According to HSE06, Ag2Cu3 in R-3m, no. 166 has a density of states within about 0.2 eV of the Fermi energy of 0.234 states/eV per atom. At the HSE06 level, the (11-20) facet of LaPd2Ga in P63/mmc, no. 194 (slab thickness = 11.0 Å) shows a work function φ of 3.48 eV. At the r2SCAN+SOC level, the (110) surface of Tl4InBr5 in I4/m (14.6 Å film) shows an IP of 5.25 eV. According to vdW-DF-cx, a (001) film of NiSi (about 8 Å thick, with Co for the outermost Ni) has a work function φ of 4.68 eV. At the HISS level, a neutral Fe vacancy (V(Fe)) (next to 4 Fe and 6 Ga) in ScFe5Ga7 in Cm, no. 8 (26 atoms/cell) shows a density of states within about 0.4 eV of the Fermi energy of 0.252 states/eV per atom, an electron spin polarization in an energy window around EF of -17.18 %, a net spin magnetization integrated over the cell of 23.67 μ_B and a highest spin moment of any atom of 3.053 μ_B. At the LDA level, a 2D form of TiSnPtSe6 in P312, no. 149 (number of layers: 2) shows a calculated direct gap Eg,dir of 0.460 eV. According to r2SCAN, the (0001) facet of MnFe4 in R-3m, no. 166 (slab thickness = 12.1 Å) has a calculated E_gap of 0.00 eV. According to HSE06, a neutral Hg-on-Cd antisite (Hg(Cd)) (next to 2 Se and 2 Te) in Cd2HgSe2Te in Cm, no. 8 (36 atoms/cell) has an avg. 1NN radial relaxation around the defect (+ outward, − inward) of 0.009 Å and a maximum host-atom displacement of 0.026 Å. According to SOGGA, Ta5BGe3 in P63/mcm, no. 193 has a density of states within about 0.4 eV of the Fermi energy of 0.426 states/eV per atom. According to r2SCAN+rVV10, a Bi-on-Ca substitution (Bi(Ca)) in CaPdF4 in I4/mcm, no. 140 (on 1 of 4 sublattice sites) has a net spin magnetization integrated over the cell of 1 μ_B and a highest spin moment of any atom of 0.294 μ_B. According to r2SCAN+D3(BJ), Zr2Sn3S5Se5 in Cm, no. 8 has a cell volume per atom of 24.8 Å3/atom. At the PBEsol level, the (0 1 0) facet of WAlO4 in P21/c, no. 14 (slab thickness = 9.0 Å) shows a surface energy σ of 1.15 J m⁻². At the v2-sregTM level, a Ni-on-Li substitution (Ni(Li)) in a sheet of LiH2N (25% Ni substitution) (remark: doubtful) shows a calculated largest gap near EF of 1.313 eV. At the WC level, a Zn-on-As substitution (Zn(As)) (site 2 of 2) in a sheet of As2S2Se (on 1 of 8 sublattice sites) shows a net spin magnetization integrated over the cell of 0.999 μ_B and a highest spin moment of any atom of 0.160 μ_B. According to r2SCAN, Au2Cu3AgIn8 in P1, no. 1 has a density of states within about 0.4 eV of the Fermi energy of 0.350 states/eV per atom and a mixing energy relative to AuAg2In4 and AuCu2In4 in the C2/m structure of 8.702 meV per atom. At the PBEsol level, WV2O5N in Cm, no. 8 (intermediate defect pair) shows a density of states within about 0.4 eV of the Fermi energy of 0.471 states/eV per atom, an electron spin polarization in an energy window around EF of 57.57 %, a net spin magnetization integrated over the cell of 5.89 μ_B and a highest spin moment of any atom of 1.141 μ_B. According to PET-OMat-S (machine-learned potential), BaGaAlTe4 in P4/nbm, no. 125 has a cell volume per atom of 36.4 Å3/atom. At the HSE06 level, the (1 0 1) facet of Sc5RhIn4 in P4/mmm, no. 123 (slab thickness = 12.5 Å) shows a calculated E_gap of 0.00 eV. At the PBEsol level, HfZrPt2AlBi in I-4, no. 82 shows a cell volume per atom of 20.9 Å3/atom. According to LDA, the (0001) surface of Au2Sb in P63/mmc (4.3 Å film) (remark: doubtful) has a density of states within about 0.2 eV of the Fermi energy of 0.638 states/eV per atom. According to rVV10, a 2D form of VSn2S2Se4 in Cm, no. 8 (number of layers: 1) has an average nearest-neighbor distance ⟨dNN⟩ of 2.566 Å, a thickness t measured between outermost atomic centres of 3.358 Å, a lattice parameter a of 3.694 Å and a lattice parameter b of 19.81 Å. At the PBEsol level, a neutral Pt vacancy (V(Pt)) (next to 5 Fe and 8 Pt) in FePtNi in P4mm, no. 99 (24-atom simulation cell, with respect to the elemental phases) shows a defect formation energy of 1.60 eV. At the WC level, Ba2TiSnO6 in Fm-3m, no. 225 shows a formation energy of -2.87 eV/atom. At the r2SCAN level, the (1 0 0) facet of HfSnSe2Te2 in C2/m, no. 12 (slab thickness = 12.5 Å) (remark: doubtful: it includes the strain energy of another functional's geometry) shows a surface energy σ of -0.04 J m⁻².